Computed values

transition-state theory on optB88-vdW//r2SCAN+rVV10 (no better than guessing on published processes) gives the initial uptake of (2,4-dimethylpentadienyl)(ethylcyclopentadienyl)ruthenium with no inhibitor on bare Ru(0001) vs. a-TiO₂ (4.1 OH/nm²) (precursor pressure of 10 Pa) (remark: r2SCAN+rVV10 missed its lab check on sticking probabilities; first steps on ideal surfaces, not a film's selectivity; one patch of a glass that a learned potential made; the limits are for a further step that takes 1 s or no time; this approach missed its lab check on selectivity; uptake on Ru(0001) may be too high; uptake on TiO2 may be too low) a lower limit of log10 r_uptake(Ru(0001)) − log10 r_uptake(TiO₂) at 250 °C of 0.0 and an upper limit of log10(R_Ru(0001)/R_TiO₂) for uptake at 250 °C of 2.3.